- single Ir adatom at an A-type step on Ir(111): RPBE ΔE(terrace → step foot) -1.428 eV